First-principles data

Task: estimate the HSE06 hybrid DFT result for TlCoZrS3 [P2_1/m, no. 11].
Answer: computed lowest direct bandgap 1.18 eV and bandgap calculated with spin–orbit coupling (SOC) 1.08 eV

Task: estimate the HSE06 hybrid DFT result for BaGeS3 [P2_1/c, no. 14].
Answer: computed lowest direct bandgap 2.62 eV and bandgap calculated with spin–orbit coupling (SOC) 2.61 eV